| formula | symmetry | theory | total magnetic moment per atom [μB/atom] |
|---|---|---|---|
| Rh3CoGa4 | P4/mmm | DFT (r2SCAN) | 0.1 |